DFT results

compound	system	functional	remark	infrared intensity (per cell, field normal to the surface) [km/mol]
α-cristobalite SiO2(101) slab bearing 4.9 single silanols (≡Si-OH) per square nanometer of surface	band of the scissor of CH2 bonded to C and N (mixed with the antisymmetric deformation of CH3 bonded to C; 2 modes per cell) at the reacting site after the step O-SiMe3* + SiH2(NEt2)2 → O-SiH2(NEt2)* + SiMe3(NEt2) (earlier: SiMe3(NMe2) binds at O-H and loses NMe2 as HNMe2), slab model with a cell area of 1.6 nm²	DFT (PBEsol)	not checked against measurements; the product may have lower forms	1.2